YNb₃S₆(101̄1) surface (P6₃/mcm, no. 193) (Nb-terminated, with S, S, Nb, S and Y beneath) was studied in r²SCAN, where its work function equals 3.8 eV. Within r²SCAN, migration of the Mg_Be–V_Be pair in wurtzite beryllium oxide (q=-2) is found to have a migration barrier (within the (0 0 1) plane) of 1.75 eV, a top of the highest hop in which the guest moves of 0.44 eV and a upper bound on the migration barrier (in all three dimensions) of 1.86 eV. Within r2SCAN+rVV10 with HSE06 band edges, gallium on the selenium site in BaGa₂Se₄ (Cccm, no. 66) (Wyck. 8k, x/a = 0.25, y/b = 0.25, z/c = 0.16) (remark: further charges may be stable) is found to have an emission width at 300 K (hole capture at charge 0) of 0.39 eV. The sulfur vacancy in Zn₅Se₄S (R3m, no. 160) was studied in DD-RSH-CAM (remark: further charges may be stable), where its transition level above valence band (+2/0) equals 1.70 eV, its transition level below conduction band (+2/0) equals 1.38 eV, its transition level above valence band (0/-2) equals 2.89 eV and its transition level below conduction band (0/-2) equals 0.19 eV. silver orthoborate (R3̄c, no. 167) was studied in r2SCAN with HSE06 band edges, where its p type limit above valence band equals -0.08 eV and its n type limit below conduction band equals 0.37 eV. PrTeCl(001) surface (P4/nmm, no. 129) (terminated by a half-occupied layer of Cl, with Pr beneath) was studied in r2SCAN+rVV10 (remark: 4f levels left out), where its tensile surface stress averaged over directions equals 1.7 N/m. A dysprosium-on-copper substitution in Cu₂Ga₂SeS₃ (C2, no. 5) was studied in HSE06 (remark: further charges may be stable; 4f levels left out), where its transition level above valence band (+2/0) equals 1.32 eV and its transition level below conduction band (+2/0) equals 0.61 eV. The lanthanum–lanthanum complex (La_Hf–La_Zr) in HZO (Pc, no. 7) (atomically ordered alloy) was studied in r²SCAN (remark: the host may rearrange around La_Hf–La_Zr(+2); the host may rearrange around La_Hf(+1); the host may rearrange around La_Zr(+1)), where its binding energy (positive if they attract) (La_Hf(+1) + La_Zr(+1) → La_Hf–La_Zr(+2)) equals 0.36 eV. Within r²SCAN, hafnium titanate(100) surface (I4̄m2, no. 119) (HfTiO₄-terminated, with HfTiO₄ beneath, from the bulk band edges) is found to have an electron affinity of 4.2 eV. Interstitial oxygen in orthorhombic perovskite strontium zirconate (Pnma, no. 62) was studied in r2SCAN with HSE06 band edges, where its emission width at 300 K (electron capture at charge -1) equals 0.88 eV. Within HSE06, interstitial hydrogen in Hg₃CdS₄ (I4̄2m, no. 121) is found to have a transition level above valence band (+1/0) of 0.82 eV and a transition level below conduction band (+1/0) of 0.00 eV. Within r²SCAN, the (10-10) surface of YScAg2Sn2 (P3m1) (ending in AgSn over YSc) is found to have a work function of 4.5 eV.